Calculated properties

r2SCAN on HSE06 geometries gives Mn on Ga's site next to interstitial F in wurtzite GaN (P63mc) (charge -1, spin 2, about Cs symmetry, nucleus: Ga with 4 N at 1.94 to 1.96 Å, 3.2 Å from the atom with the most spin) a quadrupole coupling eQVzz/h of ⁶⁹Ga of -4.12 MHz and a net spin on the atom (in its Voronoi cell) of 0.009 electrons.